1. tetragonal WPd₂ (I4/mmm, #139): r²SCAN density 14.57 g/cm³, mean distance to the nearest neighbour 2.712 Å, lattice constant a 3.300 Å, lattice constant c 8.300 Å, mean distance from the W site to its 10 nearest neighbours 2.724 Å
2. rhombohedral BaZn₃Si (R3m, #160): PBEsol volume 22.2 Å³/atom
3. trigonal Cs₂NaIrCl₆ (P3̄m1, #164): r²SCAN lowest optical phonon at the zone centre (negative if imaginary) 43.15 cm⁻¹, mean electronic relative permittivity 2.804, long-wavelength refractive index (mean over directions) 1.675, birefringence (extraordinary less ordinary index) -0.038
4. hexagonal SrCuSi (P6₃/mmc, #194): LDA formation energy -0.37 eV/atom
5. monoclinic Sr₂Si₂AsP₃ (C2, #5): r²SCAN (remark: doubtful) mean electron effective mass 0.53 m_e
6. tetragonal CaNbNO₂ (P4mm, #99): SevenNet-l3i5 (machine-learned potential) volume 14.3 Å³/atom
7. trigonal MgZnSe₂ (P3m1, #156), [0001] axis strained uniaxially by -3%: r²SCAN volume 24.1 Å³/atom
8. tetragonal Mo₂RuAg (P4mm, #99): PET-OMAD-S (machine-learned potential) formation energy 0.42 eV/atom
9. orthorhombic Ga₂Al₂N₃As (Pmm2, #25): r²SCAN density of states within about 0.2 eV of the Fermi level 0.080 states/eV per atom
10. Pt7Cu (Fm-3m): HSE06 density of states within about 0.2 eV of the Fermi level 0.773 states/eV per atom
11. Au2In2SeS3 (Cm): HSE06 calculated smallest direct gap 3.026 eV
12. monoclinic InGa₃Sb₄ (Cm, #8): PBEsol lowest optical phonon at the zone centre (negative if imaginary) 35.65 cm⁻¹
13. monoclinic GaAl₂NP₂ (Cm, #8): revTPSS (remark: doubtful: it includes the strain energy of another functional's geometry) formation energy -0.59 eV/atom
14. cubic NbRh₂Cu (Fm3̄m, #225): optB86b-vdW density of states within about 0.2 eV of the Fermi level 0.295 states/eV per atom, mean Fermi velocity 4.397 10⁵ m/s
15. rhombohedral La₂PdTe (R3̄m, #166): PBEsol (remark: without LO-TO splitting) highest zone-center phonon frequency 137 cm-1
16. Os2AlInO8 (P-1): rev-vdW-DF2 (remark: doubtful: it includes the strain energy of another functional's geometry) formation energy -1.63 eV/atom
17. rhombohedral HfCoNiSi₃ (R3m, #160), +1% equibiaxial strain in (0001): r²SCAN volume 14.6 Å³/atom
18. orthorhombic MnAlF₅ (Immm, #71), +2.4% equibiaxial strain in (100): LDA largest spin moment on one atom 4.570 μB; vs experiment: unstrained MnAlF5 (phase not stated): ordered moment = 4.05 μB (for Mn, 1.2 K)
19. orthorhombic Bi₂S₂Se (Pnnm, #58): PBEsol volume 29.4 Å³/atom
20. tetragonal RbLiCl₂ (P4/nmm, #129), [001] axis strained uniaxially by +1.6%: DD-r2SCANH+SOC calculated band gap 8.31 eV
21. hexagonal YTi₃B₈ (P6/mmm, #191): PBEsol+DMFT calculated band gap 0.00 eV
22. monoclinic SrCuBiSe₃ (P2₁/m, #11): r²SCAN mean electron effective mass 0.29 m_e
23. tetragonal CdGeP₂ (P4̄m2, #115), in the ZnGeP₂ lattice: PBEsol density of states within about 0.2 eV of the Fermi level 0.035 states/eV per atom
24. orthorhombic Cu₂SnTe₃ (Imm2, #44), +0.8% equibiaxial strain in (001): PBEsol+D3 density of states within about 0.2 eV of the Fermi level 0.145 states/eV per atom